La2AsTe (space group R-3m), +1% biaxial strain in the (11-20) plane by PET-OMat-S (machine-learned potential) => frequency of the lowest Γ-point optical mode (negative values denote imaginary frequencies) 90.65 cm-1
NaSbSe2 (space group No. 166), +1.5% biaxial strain in the (11-20) plane by PET-OMat-S (machine-learned potential) => frequency of the lowest Γ-point optical mode (negative values denote imaginary frequencies) 48.76 cm-1